Computed values

Calculations on Mn substituting for Li in Heusler LiAg2In [Fm-3m] (1 in 8) with PBEsol yield an electronic density of states near the Fermi level (within about 0.4 eV) of 0.321 states/eV per atom, a spin polarisation in the vicinity of the Fermi level of -8.65 %, a total magnetization of the cell of 4.234 Bohr magnetons and a largest atomic spin magnetic moment of 3.962 Bohr magnetons.
Calculations on Fe substituting for Ir in ThIr3B2 [P6/mmm] (1 in 18) with PBEsol yield an electronic density of states near the Fermi level (within about 0.4 eV) of 0.429 states/eV per atom.